Calculated properties

With HSE06, we obtain for a C vacancy with N in place of Si beside it near the interface of SiO2 on the polar faces of 4H-SiC (3.8 Å inside 4H-SiC from interface 1, SiO2/4H-SiC on the (0001) Si face) (remark: one site in one model; the defect moves or rebonds away from this site; this method missed its lab check) an isotropic hyperfine constant a_iso for C-13 on the atom carrying the most spin, charge state -1 of 40.1 MHz.